{"compound": "Li2Ta2SeTe3", "space_group": "#156", "system": "at 1 GPa", "method": "DFT (r2SCAN)", "hole mass (harmonic mean over directions) [m_e]": 0.723}
{"compound": "RbBeSb", "space_group": "#194", "method": "PBEsol+D3", "elastic constant C13 [GPa]": 7.02, "elastic constant C33 [GPa]": 50.71, "elastic constant C44 [GPa]": 14.63, "Poisson's ratio (Hill average)": 0.207, "longitudinal speed of sound in a polycrystal [km/s]": 3.892, "transverse speed of sound in a polycrystal [km/s]": 2.365}